Simulation summary

optB88-vdW predicts that LaOBr (P4/nmm, no. 129) (at 1 GPa) (remark: without LO-TO splitting) has a top zone-centre optical mode of 439 1/cm.
hybrid DFT (HSE06) predicts that Mn2C (Pnnm, no. 58) (remark: doubtful) has a lowest zone-center optical phonon frequency (negative if imaginary) of 101.7 1/cm.
MACE-MPA-0 (machine-learned potential) predicts that CoPd7 (I4/mmm, no. 139) (remark: without LO-TO splitting) has a top zone-centre optical mode of 203 1/cm.
DFT (r2SCAN) predicts that MgCu2GeTe4 (I-42m, no. 121) (at 2 GPa) (remark: without LO-TO splitting) has a top zone-centre optical mode of 277 1/cm.
hybrid DFT (HSE06) gives YCuTeS (Cm, no. 8) a ΔEf of -1.34 eV/atom.
hybrid DFT (HSE06) predicts that SrCa2LaNi (P4/mmm, no. 123) (-2.25% biaxial strain in the (100) plane) has a theoretical bandgap energy of 0.00 eV.
optB88-vdW predicts that Ta6NiPt3 (Amm2, no. 38) (+1.5% biaxial strain in the (100) plane) has a near-Fermi-level density of states (DOS, window half-width ≈ 0.2 eV) of 0.790 states/eV per atom, an E(ε) − E(0) of 8.363 meV atom⁻¹ and a mean biaxial stress (tension positive) of 5.103 GPa.
DFT (PBEsol) predicts that Zr6GaAl (P-6m2, no. 187) has a single-crystal elastic constant C33 of 187.1 GPa, a single-crystal elastic constant C44 of 51.14 GPa, a Poisson's ratio (Voigt–Reuss–Hill average) of 0.316, a vL (polycrystal) of 5.014 km/s, a transverse elastic wave velocity in the polycrystal of 2.602 km/s and a Debye temperature derived from elastic moduli of 318.7 K.